crystal; symmetry; case; method; remark; result
Mo_Al near the a-Al2O3/a-InGa3Zn2O8 interface; -; z = 0.0 Å into a-InGa3Zn2O8 (z = 0 at interface 1), bonding neighbors: 5 O; HISS; one site in one model; "thermodynamic transition level ε(+3/+2) relative to the valence band maximum of amorphous InGa3Zn2O8 1.45 eV; thermodynamic transition level ε(+2/+1) relative to the valence band maximum of amorphous InGa3Zn2O8 2.74 eV"
AlH(CH3) adsorbed on Al-terminated γ-TiAl(110) precovered with 19.0 Ti per nm²; -; 1.37 nm² cell; rev-vdW-DF2; "the surface itself rearranges; the layer rearranges into a lower form than its reference; an adsorbed state may be short-lived"; "shortest Al–Ti bond length between adsorbate and surface 2.67 Å; shortest C–Ti bond length between adsorbate and surface 2.46 Å; shortest H–Ti bond length between adsorbate and surface 1.94 Å; intra-adsorbate Al–C bond length 2.17 Å; maximum C-H bond length within the adsorbate 1.13 Å; intra-adsorbate Al–H bond length 1.96 Å"
β-Si3N4(0001) with 6.0 NH2 and 6.0 NH per nm²; -; "band of the rock of CH3 bonded to C (mixed with the rock of CH2 bonded to C and N; the lower in wavenumber of 2 such; one mode per cell) at the reacting site before the step N-Hf(NH2)(NEtMe)2* + NH3 → N-Hf(NH2)2(NEtMe)* + HNEtMe (earlier: Hf(NEtMe)4 binds at N-H and loses NEtMe as HNEtMe, then NH3 replaces the grafted group's NEtMe with NH2, releasing HNEtMe), 1.5 nm² cell"; PBEsol; "not checked against measurements; rough, from few k-points"; total in-plane IR intensity per cell (both components added) 0.1 km/mol
alpha-TeO2; P41212; interstitial Au; r2SCAN; this charge state isn't settled; Q_Bader(Au), q = -3 -0.24 e
Ru(0001) + 1/4 ML O (hcp hollows, 2×2); -; band of the Mo-Cl stretch of Cl bonded to Mo and Ru (one mode per cell) at the reacting site after the step MoO2Cl2 → MoO2Cl* + Cl*, 1.0 nm² per periodic cell; r2SCAN+rVV10; "such values missed their lab check in r2SCAN+rVV10; the product may have lower forms"; ν̃_harm 319 cm-1
α-Al2O3; R-3c, no. 167; Cl_O-Mg_Al associate, charge +1, spin 1/2, about C1 symmetry, nucleus: Mg with 4 O at 1.86 to 2.22 Å and 1 Cl at 2.32 Å, part of the defect, 2.62 Å from the atom with the most spin; r2SCAN on HSE06 geometries; this charge is never the stable one; "²⁵Mg quadrupolar coupling constant CQ 17.4 MHz; net unpaired spin inside the atomic Voronoi polyhedron 0.001 electrons"
clean GaAs(001)-β2(2×4); -; reaction Sb(CH3)3(g) → Sb(CH3)2* + CH3* (dissociative adsorption) at the two atoms of one dimer (bare As and bare As), the dimer is a top one, 2.55 nm² cell; r2SCAN+rVV10; not checked against measurements; "energy of the product relative to the separated reactants 0.85 eV; E(product, best site found) − E(separated reactants) -0.52 eV"
amorphous phase of In-Ga-Zn-O with 3:1:1 cation stoichiometry; -; "Zn atom (bonded to 4 O; 3.91 Å from the defect) at interstitial H (charge -1; as H on metal; nearest metals In at 1.9 Å, In at 2.2 Å, Ga at 2.8 Å, Zn at 2.9 Å and In at 2.9 Å)"; r2SCAN; "not checked against measurements; a learned potential made the glass; usually not the lowest form at this charge; without the cell's charged background, about 0.2 eV higher per unit of positive charge; with the core hole its sign may differ"; "Zn 1s binding energy shift in the initial-state approximation, relative to the Zn mean in the pristine film -0.05 eV; defect-induced initial-state shift in the Zn 1s binding energy of the same atom -0.23 eV"
bare anatase TiO2(001); -; "etch step *Ti + *OH + HBr(g) → *Ti-Br + H2O(g) (HBr turning OH into H2O; once the site has reacted with 1 HBr), 1.28 nm² cell"; RPBE//r2SCAN+rVV10; "not checked against measurements; a barrierless path may exist; a higher saddle may lie on the way; no saddle was found; the surface is metastable, as it has a lower form"; energy barrier from the start of the reaction path 0.67 eV
Si on Ga's site near the interface of amorphous Al2O3 on amorphous InGaZnO4; -; 0.3 Å into the amorphous InGaZnO4 from interface 2, at a site bonded to 5 O; r2SCAN; "one site in one model; a metastable level in HSE06; the glass itself may hold the carrier; not converged with the cell's size; the same calculation in HSE06 missed its lab check"; thermodynamic transition level ε(+2/+1) relative to the valence band maximum of amorphous InGaZnO4 0.10 eV
α-cristobalite SiO2(101) with a single-silanol density of 4.9 nm⁻²; -; reaction O-H* + ZrCp(NMe2)3 → O-Zr(NMe2)3* + CpH (first ligand exchange), A_cell = 1.63 nm²; HSE06-D3(BJ)//r2SCAN+rVV10; "not checked against measurements; includes a rearrangement after desorption; other bonds change too"; desorption energy of the gas-phase product -0.51 eV
reactant-side complex (gas-phase protolysis, InCl3 + PH3 → In(PH2)Cl2 + HCl); -; spin multiplicity 1; PBE0-D3(BJ)//ωB97X-D3(BJ); not checked against measurements; enthalpy at 298 K with respect to the infinitely separated reactants -71.0 kJ mol⁻¹